First-principles data

bare, unpassivated (110) In0.5Ga0.5As, intact adsorbed N2H4, adsorbate coverage of 0.69 per nm² / r²SCAN on r²SCAN+rVV10 geometries (remark: the alloy is an ordered stand-in) / vacuum level with the adsorbate relative to that of the adsorbate-free surface -0.20 eV
elementary step (CH3)2NNH2* → CH3N(CH2)NH2* + H* on C6H6-covered Mo(110) with 1.7 preadsorbed C6H6 per nm², 1.75 nm² of surface per periodic cell / harmonic transition-state theory on optB88-vdW//rev-vdW-DF2 (remark: the same calculation in rev-vdW-DF2 missed its lab check on clean surfaces' barriers; any barrier to entering the layer is left out; may be too fast, as any rise to the separated fragments isn't counted) / log10 of the reactive sticking coefficient at 300 °C, neglecting site blocking by the layer 0.0
α-cristobalite SiO2(101) surface with 4.9 single silanol groups per nm², band of the Si-O stretch of OH bonded to Si (mixed with the bend of OH bonded to Si; motion of the slab's own bonds; the higher in wavenumber of 2 such; 2 modes per cell) at the reacting site after the step O-Ru(C5H5)* + H2O + H2O → O-Ru(OH)* + CpH + H2O (earlier: RuCp2 binds at O-H and loses Cp as CpH), cell covering 1.6 square nanometres / r²SCAN+rVV10 (remark: not checked against measurements; the product may have lower forms) / infrared intensity I_⊥ (per cell, field perpendicular to the surface plane) 91 km/mol
CHOH(ads) → HCO(ads) + H(ads) on the Ir(100) surface / harmonic transition-state theory on rev-vdW-DF2 (remark: this method missed its lab check on barriers) / log10 of the forward rate constant in s⁻¹ at 200 °C 9.9 / log10 of the forward rate constant in s⁻¹ at 300 °C 10.5 / log10 of the forward rate constant in s⁻¹ at 400 °C 11.0 / lg(k_rev/s⁻¹) at 300 °C, site-normalised, unit coverages 5.1